1. an O vacancy near the interface of amorphous HfO2 on amorphous InGa3Zn2O8, 2.0 Å into the amorphous HfO2 from interface 1: HSE06 (remark: one site in one model; one charge is only metastable; includes a wider rearrangement of the stack; a lower structure may be missing; this method missed its lab check) thermodynamic charge-state transition energy (+2/+1) measured from the valence band top of amorphous InGa$_3$Zn$_2$O$_8$ 6.25 eV, thermodynamic charge-state transition energy (+2/0) measured from the valence band top of amorphous InGa$_3$Zn$_2$O$_8$ 5.15 eV
2. reaction Ru(cymene)(tmm)* → Ru(tmm)* + cymene* on Ru(0001) precovered with 10.1 H per nm², 1.59 nm² cell, cymene: p-cymene, tmm: trimethylenemethane: harmonic transition-state theory on optB88-vdW//rev-vdW-DF2 (remark: the same calculation in rev-vdW-DF2 missed its lab check on clean surfaces' barriers; the search may have missed a lower arrangement of the layer; any barrier to entering the layer is left out; DFT didn't follow the whole path; may be too fast, as any rise to the separated fragments isn't counted) log10 γ (reaction probability per gas-phase collision with the surface, no blocking by the layer, 300 °C) -2.2
3. amorphous InGaO_x (In/Ga = 1/5), In atom (bonded to 6 O at 2.07 to 2.44 Å), no defects, quench #5: LAK on r2SCAN geometries (remark: such values missed their lab check, which had only other elements; a learned potential made the glass) nuclear quadrupole interaction constant C_Q(¹¹⁵In) 335 MHz
4. amorphous GaZnO_x (Ga/Zn = 1/5), O atom (bonded to 2 Ga and 1 Zn at 1.83 to 2.01 Å), no defects, quench #3: LAK on r2SCAN geometries (remark: such values missed their lab check; a learned potential made the glass) ¹⁷O quadrupole coupling constant (C_Q) 4.74 MHz
5. alpha-quartz SiO2 (P3221), S on O's site next to a vacancy of O, charge -1, spin 1/2, about C1 symmetry, nucleus: O with 2 Si at 1.60 to 1.62 Å, 3.17 Å from the atom with the most spin: PBEsol on HSE06 geometries (remark: a lower, rearranged state exists) isotropic ¹⁷O HFCC -23.1 MHz, ¹⁷O anisotropic HFCC A$_{aniso}$ (A∥ = A$_{iso}$ + 2A_aniso) -1.42 MHz, quadrupolar coupling constant χ of oxygen-17 -5.29 MHz, integrated spin magnetization in the atom's Voronoi volume 0.032 electrons
6. cobalt (P6$_3$/mmc, #194), step along [1-210] (that of faces tilted towards (10-10)) on the (10-11) surface, monolayer-high step on the unreconstructed (40-43) vicinal surface, 17.0 Å wide terraces with closely spaced top two planes, PBEsol minimum-energy edge termination with 8-fold coordinated Co as its least coordinated atom: PBEsol reduction in step energy per period due to relaxation 28 meV, number of missing neighbors within 2.92 Å per step period, in excess of those of the terraces 0.56, unit cell length along the step edge 2.45 Å, step height 1.87 Å
7. amorphous Ga2O3, Ga atom (with a share of the trapped electrons; neighbours O at 1.89, 1.89 and 1.93 Å; nearest metal Ga at 2.54 Å; 4.1 Å from the defect) at interstitial H (charge -1; as a hydroxyl; nearest metals Ga at 2.4 Å, Ga at 2.5 Å, Ga at 2.7 Å, Ga at 2.7 Å and Ga at 2.8 Å): HSE06 ΔSCF on r2SCAN geometries (remark: not checked against measurements; a learned potential made the glass; metals trap two of the electrons; without the cell's charged background, about 0.2 eV higher per unit of positive charge) ΔBE(Ga 2p) relative to the Ga mean in the defect-free film -1.06 eV
8. entrance-channel complex of the gas-phase RuF5 + SiH(CH3)3 → RuHF4 + SiF(CH3)3 exchange reaction, spin quartet: ωB97X-D3(BJ) length of the Ru–F bond that is cleaved in the reaction 1.85 Å, Mayer bond order for the ruthenium–fluorine bond that undergoes cleavage in the reaction 0.80, length of the Si–H bond that is cleaved in the reaction 1.58 Å, Mayer bond order for the silicon–hydrogen bond that undergoes cleavage in the reaction 0.48, Ru-H bond distance (bond that forms during the reaction) 1.76 Å, Mayer bond order of the Ru–H bond formed in the reaction 0.41